Simulation summary

pseudowollastonite-type strontium metasilicate, Sb substitutional on Si (SbSi) (site 2 of 2), 1 out of 6
functional: TM
calculated width of the largest electronic gap close to EF: 1.681 eV
calculated energy gap between occupied and unoccupied states: 0.888 eV

tetragonal Pd3Sn in I4/mmm, neutral H in an interstitial position (H_{i}), 32-atom supercell
functional: AM05
DOS within ~0.4 eV of EF: 0.391 states/eV per atom

YbMgSn in P-62m, (10-10) surface, 19.5 Å film
functional: TASK
remark: 4f levels left out
calculated energy band gap: 0.0 eV

trigonal BaMgAu2Zn2 in P-3m1, (10-10) facet, 15.6 Å thick
functional: r2SCAN
DOS within ~0.2 eV of EF: 0.450 states/eV per atom

WCoPt in Imm2
functional: vdW-DF2
DOS within ~0.4 eV of EF: 0.877 states/eV per atom

orthorhombic iron monoboride in Cmcm, Bi substitutional on Fe (BiFe), 1 out of 12
functional: SevenNet-l3i5 (machine-learned potential)
ΔE_sub: 6.0 eV

beta-bismuth iron oxide, (001) facet, 8.1 Å thick
functional: PBEsol
remark: not the ground state
E_surf: 0.8 J/m2

La2Fe2GeSi in P4mm, Al substituting for Si, 1 in 4
functional: HSE06
remark: doubtful: it includes the strain energy of another functional's geometry
ΔE_sub: 1.2 eV

hexagonal TiNi2Al in P6_3/mmc, Tl substitutional on Al (TlAl), 1 out of 8
functional: HSE06
DOS within ~0.4 eV of EF: 0.494 states/eV per atom

cubic AuInSn in F-43m
functional: r2SCAN
cell volume per atom: 25 Å³/atom

monoclinic LaZnHfAs3 in P2_1/m, neutral As vacancy defect (VAs) (next to 2 Hf, 3 La and 1 Zn), 24-atom supercell
functional: r²SCAN+rVV10
DOS within ~0.4 eV of EF: 0.170 states/eV per atom

Ta4InC2As in P-6m2, P substituting for As, 1 in 4
functional: r²SCAN+SOC
remark: doubtful: it includes the strain energy of another functional's geometry
ΔE_sub: -0.7 eV

MnCo2Sn in Fm-3m, Bi substituting for Co, 1 in 16
functional: r2SCAN
DOS within ~0.4 eV of EF: 0.353 states/eV per atom
spin polarization near EF: 16.95 %
total spin moment per cell: 46.09 μB
largest on-site spin moment: 3.652 μB

tetragonal Mg5PtZn4 in P4/mmm
functional: PBEsol
DOS within ~0.4 eV of EF: 0.299 states/eV per atom

tetragonal U2Pt2In in P4/mbm
functional: PBEsol+D3(BJ)-ATM
remark: not the ground state
formation energy from the elements: -0.3 eV per atom

rock-salt SnTe in Fm-3m, Mn substituting for Sn, 1 in 16
functional: r²SCAN+rVV10
total spin moment per cell: 5 μB
largest on-site spin moment: 4.601 μB

monoclinic Ca3Pt4Si2 in C2/m, neutral Pt vacancy defect (VPt) (3-fold site), 27-atom cell, chemical potentials of the pure elements
functional: HSE06
remark: doubtful: it includes the strain energy of another functional's geometry
formation energy E_f: 2.4 eV

orthorhombic ordered TiNiGe0.5Si0.5 in Pmc2_1, (010) facet, 7.0 Å thick
functional: r2SCAN
E_vac − EF: 4.0 eV

monoclinic Hf2IrSi2 in C2/m, Al substitutional on Si (AlSi), 1 out of 12
functional: r2SCAN
lattice parameter a: 8.816 Å
unit cell dimension b: 8.841 Å
c-axis lattice parameter: 4.171 Å
mean dopant–neighbour distance over the 9 closest atoms: 2.693 Å
relative change in volume per atom: 0.664 %

rhombohedral Ba2NiCu in R3m, (11-20) facet, 6.4 Å thick
functional: SOGGA
remark: doubtful: it includes the strain energy of another functional's geometry
E_surf: 0.6 J/m2

tetragonal Nb8Au in I4/mmm, (101) facet, 6.4 Å thick
functional: r2SCAN
average nearest-neighbor distance: 2.679 Å
film thickness measured between the outermost atomic centers: 4.809 Å
minimum nearest-neighbour distance: 2.642 Å

hexagonal TiIrGe in P-62m
functional: AM05
remark: doubtful: it includes the strain energy of another functional's geometry
formation energy from the elements: -0.7 eV per atom

orthorhombic Rb2SnAs2 in Ibam, Ga substitutional on Sn (GaSn), Ga doping level: 10%
functional: HSE06
total spin moment per cell: 1 μB
largest on-site spin moment: 0.225 μB

trigonal NaLi2LaP2 in P-3m1, (11-20) facet, 8.6 Å thick
functional: HSE06
calculated minimum vertical band gap: 1.770 eV